Calculated properties

Calculations on HeAlF3 (space group Pm-3m) (gap: HSE06, wavelength: 157, thickness: 500) with r²SCAN+rVV10 with independent particles and HSE06's gap, at 157 nm yield a refractive index n at 157 nm (below the direct band gap) of 1.42 and a birefringence Δn at 157 nm for a photon energy below the direct gap of 0.000.